Simulation summary

## Ca1 Pb2 Te3, (010) slab, thickness ~10 Å, Sr replacing the outermost Ca atoms
SCAN+rVV10 results
ionization potential: 4.42 eV

## Ra2MgF6 (space group I4/mmm), (100) surface, 4.1 Å film
SOGGA results
ionization potential: 7.79 eV